At the HSE06 on r²SCAN geometries level, a Ga atom (with a share of the trapped electrons; neighbours O at 1.89, 1.89 and 1.99 Å; nearest metal Zn at 2.50 Å; 1.43 Å from the defect) at an O vacancy holding one H (charge -1; as H on metal; the missing O was bonded to 2 Ga and 1 Zn; nearest metals Zn at 1.4 Å, Ga at 1.4 Å, Ga at 2.0 Å, Zn at 3.4 Å and Zn at 3.7 Å) in amorphous InGaZnO4 (cooled at 3 K/ps) (remark: such values missed their lab check; a learned potential made the glass; it may ionize in a larger cell; metals trap two of the electrons, and in HSE06 such forms are almost never as stable as charge +1) shows a ⁷¹Ga quadrupolar coupling constant C_Q of -24.9 MHz and an EFG asymmetry parameter η of 0.73.